{"compound": "Sn2BiNbO6", "space_group": "R3", "system": "+3% uniaxial strain along [11-20]", "method": "rev-vdW-DF2", "remark": "doubtful", "electron effective mass [m_e]": 1.53}
{"compound": "C7H8Cl2O4", "space_group": "C2", "system": "at 2 GPa", "method": "rVV10", "remark": "doubtful", "electron effective mass [m_e]": 4.53}